Simulation summary

Compound & Case & Theory & Remark & Result \\
\hline
the gas-phase abstraction Ru(acac)2(CO)2 + H → Ru(CH3C(O)CHC(CH2)O)(acac)(CO)2 + H2 & acac: acetylacetonate & PW6B95-D3(BJ)//ωB97X-D3(BJ) & the same calculation in ωB97M-V missed its lab check on activation energies & enthalpy barrier at 298 K with respect to the free reactants on the doublet potential energy surface 19.2 kJ/mol \\
Al(CH$_{3}$)$_{2}$Cl + Si$_{2}$H$_{6}$ → Al(SiH$_{3}$)(CH$_{3}$)$_{2}$ + SiH$_{3}$Cl (silylation, gas phase) & - & ωB97M-V//ωB97X-D3(BJ) & not checked against measurements & activation enthalpy ΔH‡ at 298 K for the singlet pathway from isolated reactants 140.0 kJ/mol \\
gas-phase reaction CH3CH2SH + Si(NH2)(OSiH3)3 → NH3 + Si(OSiH3)3(SCH2CH3) & second reactant: a molecular model of an amino group on oxide; surface modeled: silicon oxynitride & PW6B95-D3(BJ)//ωB97X-D3(BJ) & not checked against measurements & activation enthalpy ΔH‡ at 298 K for the singlet pathway from isolated reactants 90.7 kJ/mol \\
gas-phase reaction MoH2Cp2 + Si(OH)(OSiH3)3 → MoH(OSi(OSiH3)3)Cp2 + H2 & second reactant: a molecular model of a lone silanol; surface modeled: silica & ωB97M-V//ωB97X-D3(BJ) & not checked against measurements & activation enthalpy ΔH‡ at 298 K for the singlet pathway from isolated reactants 145.5 kJ/mol \\